Ga2MgO6Sn [Pna21, orthorhombic] by DFT-r2SCAN -> net magnetization 0.00 μ_B/atom